1. gaseous ReI2⁺, cation of: rhenium diiodide: ωB97M-V//ωB97X-D3(BJ) multiplicity of the electronic ground state 5
2. gaseous Sb(OH): ωB97M-V//PBE0-D3(BJ) ground-state spin multiplicity (2S+1) 3
3. gaseous LuCl2⁻, anion of: lutetium dichloride: ωB97M-V//ωB97X-D3(BJ) multiplicity of the electronic ground state 1
4. gaseous Mo(cod)(CO)3⁻, anion of: tricarbonyl(1,5-cyclooctadiene)molybdenum: ωB97M-V//ωB97X-D3(BJ) multiplicity of the electronic ground state 2
5. gaseous Rh(Me-amd)(C2H4)⁺, cation of: (N,N'-dimethylacetamidinato)(ethylene)rhodium: ωB97M-V//ωB97X-D3(BJ) multiplicity of the electronic ground state 2
6. gaseous SiMe2(NEt2)⁺, cation of: (diethylamido)dimethylsilicon: ωB97M-V//ωB97X-D3(BJ) multiplicity of the electronic ground state 1
7. gaseous Ni(C5Me5)2: ωB97M-V//PBE0-D3(BJ) ground-state spin multiplicity (2S+1) 3
8. gaseous RuCl3Br, name: bromotrichlororuthenium: ωB97M-V//ωB97X-D3(BJ) (remark: a ground state's spin is unsure) multiplicity of the electronic ground state 1